DFT results

ordered Sn0.5Ge0.5S0.5Se1.5 (Cm) by PET-MAD-S 1.6+D3(BJ) (machine-learned potential) → frequency of the lowest Γ-point optical mode (negative values denote imaginary frequencies) 46.66 cm⁻¹
CoPt5(010) surface (Cmmm), 5.8 Å thick film by N12 (remark: doubtful: it includes the strain energy of another functional's geometry) → surface energy σ 1.90 J/m²
Mg4Ag3Ge (R-3m), (11-20) surface, 11.6 Å film by DFT (PBEsol) → surface energy σ 0.84 J/m²
ordered AgTe0.5S0.5 (Cmc21) by DFT (PBEsol) (remark: without LO-TO splitting) → maximum zone-center phonon frequency (no LO-TO splitting) 269 cm⁻¹
HfSi2O6 (C2/c), neutral Si_Hf center, 36-atom supercell by HSE06 hybrid DFT → mean outward displacement of first-shell atoms from the defect site -0.110 Å, maximum host-atom displacement Δr_max 0.527 Å
Ga2Al5As7 (R3m) by HSE06 hybrid DFT → theoretical max. energy gap near EF 1.928 eV, theoretical energy separation between the highest filled and lowest empty states 1.928 eV
AgAuCl4, ultrathin sheet by DFT-LDA → electron affinity (EA) 6.03 eV
AgNiO2, (100)-oriented slab, ~10 Å thick, indexed on the ordered crystal's axes by DFT (PBEsol) → net spin moment 0.15 Bohr magnetons per atom